Calculated properties

Within ωB97X-D3(BJ), the gas-phase silyl-transfer TS leading from the reactants HfF4 and SiHCl3 to the products Hf(SiCl3)F3 and HF (on the singlet potential energy surface) is found to have a magnitude of the imaginary frequency of 264 cm-1, a Hf-Cl distance (additional bond between the two reactants) of 2.73 Å, a Hf-Cl Mayer bond order (additional bond between the two reactants) of 0.34 and a total Hirshfeld charge on the first reactant's atoms of -0.11 e.
Within ωB97X-D3(BJ), the saddle point for the gas-phase SiCl2(CH3)2 + HCl → SiCl3CH3 + CH4 protonolysis reaction (on the singlet potential energy surface) is found to have a magnitude of the imaginary frequency of 513 cm-1, a Si-H distance (additional bond between the two reactants) of 1.81 Å, a Si-H Mayer bond order (additional bond between the two reactants) of 0.17 and a total Hirshfeld charge on the first reactant's atoms of 0.21 e.